Calculated properties

## Ge2TeSe6 (space group C2/m)
r2SCAN+rVV10 results
a: 16.20 angstrom
unit-cell parameter b: 3.705 angstrom
cell parameter along the c axis: 7.631 angstrom
calculated density: 5.592 g/cm^3
average distance from each atom to its closest neighbor: 2.591 angstrom
angle β between the conventional lattice vectors a and c: 104.4 degrees

## Fe4CoPdNi2 (space group Pm), neutral Pd vacancy defect (next to 2 Co, 8 Fe and 3 Pd), 48-atom simulation cell
r2SCAN results
N(E) within ~0.4 eV of E_F: 0.619 states/eV per atom
spin polarisation near the Fermi level: -56.57 %
total spin magnetic moment of the cell: 93.17 Bohr magnetons
maximum site-projected spin moment: 3.230 Bohr magnetons

## ordered Cd0.5Hg0.5Se (space group P1), Au-on-Hg substitution (site 1 of 2), 1 of 8 replaced
r2SCAN results
substitutional energy: 1.33 eV

## ordered GeSe0.25S0.25Te0.5, free-standing 2D crystal
HSE06 results
remark: doubtful
ionization potential (IP): 4.34 eV

## La2PtGa (space group P21/m), (0 1 0) slab, 10.8 Å thick
r2SCAN+SOC results
remark: doubtful: it includes the strain energy of another functional's geometry
E_surf: 0.95 J/m2

## Cu2GeO3 (space group Cc), Si-on-Ge substitution, dopant: Si, 16.7%
PBEsol results
theoretical electronic gap between occupied and empty levels: 0.167 eV
theoretical largest energy gap near the Fermi level: 0.284 eV

## Hf6HgPb2 (space group P-62m)
HSE06 results
N(E) within ~0.4 eV of E_F: 0.513 states/eV per atom

## InScAl2O6 (space group Cm)
MACE-MPA-0 (machine-learned potential) results
atomic volume: 10.4 Å^3/atom